| compound | symmetry | system | functional | remark | result |
|---|---|---|---|---|---|
| NiSi | Pnma | Ca on Ni's site | r²SCAN | - | partial charge on calcium from Bader analysis 1.20 e; local magnetic moment on Ca 0 μ_B; relaxation volume 19.9 Å³; closest Ca-Ni contact 2.61 Å; closest Ca-Si contact 2.65 Å |
| SiHCl3* → SiCl3* + H* step on CsCl-type RuSi(110) with Ru/Si termination and a PF3 precoverage of 3.1 nm⁻² | - | slab cell with a surface area of 0.97 nm² | optB88-vdW//rev-vdW-DF2 | the same calculation in rev-vdW-DF2 missed its lab check on clean surfaces' barriers; the clean surface's value is doubtful | transition-state energy relative to that on the clean surface, both referenced to the gas phase 0.23 eV |
| wurtzite aluminum nitride | P63mc | N-site O neighboring Al-site Zr, q = -1, S = 1/2, approximate Cs symmetry | HSE06 | - | total aluminum spin population 0.26 electrons; total nitrogen spin population 0.23 electrons; total oxygen spin population 0.01 electrons; total zirconium spin population 0.51 electrons |
| gaseous Si(nPr)Cl3 | - | name: trichloro(propyl)silane | binary-encounter-Bethe (BEB) theory on G0W0 levels//ωB97X-D3(BJ) | not checked against measurements | electron-impact ionisation rate coefficient for Maxwellian electrons at kT = 2 eV 3e-16 m³/s; electron-impact ionisation rate coefficient for Maxwellian electrons at kT = 3 eV 3.2e-15 m³/s; electron-impact ionisation rate coefficient for Maxwellian electrons at kT = 5 eV 2.5e-14 m³/s; electron-impact ionisation rate coefficient for Maxwellian electrons at kT = 10 eV 1.4e-13 m³/s |